Compound & Space group & Case & Method & Result \\
\hline
(110) tetragonal WMo surface & P4/mmm & 4.5 Å film & PBE & mean nearest-neighbour (NN) spacing 2.578 angstrom; z_max − z_min of the slab's atomic positions 2.122 angstrom; minimum interatomic distance 2.568 angstrom \\
(110) tetragonal ScInN2 surface & P4/mmm & 11.4 Å film & PBEsol & mean nearest-neighbour (NN) spacing 2.227 angstrom; z_max − z_min of the slab's atomic positions 9.194 angstrom; minimum interatomic distance 2.153 angstrom \\
TaV2S6 & - & sheet & PBEsol & mean nearest-neighbour (NN) spacing 2.358 angstrom; z_max − z_min of the atomic positions 3.007 angstrom; lattice parameter a 5.519 angstrom; mean nearest-neighbour (NN) distance of tantalum for a coordination number of 6 2.433 angstrom; mean nearest-neighbour (NN) distance of vanadium for a coordination number of 6 2.349 angstrom \\
(100) monoclinic Co2GeSi surface & P21 & 9.0 Å film & PBEsol & mean nearest-neighbour (NN) spacing 2.311 angstrom; z_max − z_min of the slab's atomic positions 7.655 angstrom; minimum interatomic distance 2.261 angstrom \\